Calculated properties

PBEsol run on In3GaAl2N6 (space group P3m1), neutral aluminum antisite on the indium site (site 3 of 3), 36 atoms per supercell finished: average outward relaxation of the first-neighbor shell around the defect = -0.206 Å, maximum atomic displacement in the host lattice = 0.255 Å
r²SCAN run on Pb3HgSeTe3 (space group Amm2), neutral tellurium monovacancy (next to 2 Hg and 4 Pb), 32 atoms per supercell finished: average outward relaxation of the first-neighbor shell around the defect = 0.286 Å, maximum atomic displacement in the host lattice = 0.946 Å